Q: What does r2SCAN+rVV10 give for a sheet of monoclinic PbMnBr4 (space group P2/m) (2 layers)?
A: The CBM depth below vacuum is 3.64 eV.